First-principles data

| Formula | Symmetry | Case | Theory | Remark | Result |
|---|---|---|---|---|---|
| AlN | - | Ca substituting for Al complexed with Hf substituting for Al, charge +1, spin 1/2, about C1 symmetry, nucleus: N with 4 Al at 1.85 to 1.90 Å, 2.78 Å from the atom with the most spin | PBEsol on HSE06 geometries | - | isotropic ¹⁴N hyperfine coupling a 1.72 MHz; axial ¹⁴N hyperfine coupling b (A∥ = a + 2b) 3.25 MHz; quadrupole coupling eQVzz/h of ¹⁴N 0.10 MHz; net spin on the atom (in its Voronoi cell) 0.061 electrons |
| cubic BN | F-43m | Si substituting for B complexed with a N-site vacancy, charge -1, spin 1/2, about C1 symmetry, nucleus: N with 3 B at 1.54 to 1.56 Å and 1 Si at 1.89 Å, 4.03 Å from the atom with the most spin | PBEsol on HSE06 geometries | - | isotropic ¹⁴N hyperfine coupling a 15.7 MHz; axial ¹⁴N hyperfine coupling b (A∥ = a + 2b) 2.35 MHz; quadrupole coupling eQVzz/h of ¹⁴N -1.18 MHz; net spin on the atom (in its Voronoi cell) 0.042 electrons |
| β-Si3N4 | P63/m | interstitial Rh, charge -2, spin 1/2, about C3h symmetry, nucleus: N with 3 Si at 1.73 to 1.74 Å, 6.0 Å from the atom with the most spin, mean of 6 alike | PBEsol on HSE06 geometries | this charge is never the stable one | isotropic ¹⁴N hyperfine coupling a 2.03 MHz; axial ¹⁴N hyperfine coupling b (A∥ = a + 2b) 0.08 MHz; quadrupole coupling eQVzz/h of ¹⁴N -2.24 MHz; net spin on the atom (in its Voronoi cell) 0.003 electrons |
| wurtzite GaN | P63mc | Ge on Ga's site next to Mn on Ga's site, charge 0, spin 5/2, about C1 symmetry, nucleus: N with 1 Ge at 1.83 Å, 2 Ga at 1.94 to 1.95 Å and 1 Mn at 2.11 Å, 2.11 Å from the atom with the most spin | hybrid DFT (HSE06) | - | isotropic ¹⁴N hyperfine coupling a 1.40 MHz; axial ¹⁴N hyperfine coupling b (A∥ = a + 2b) 0.36 MHz; quadrupole coupling eQVzz/h of ¹⁴N -1.95 MHz; field-gradient asymmetry η 0.80; net spin on the atom (in its Voronoi cell) 0.058 electrons; net s spin on the atom (in its PAW sphere) 0.002 electrons |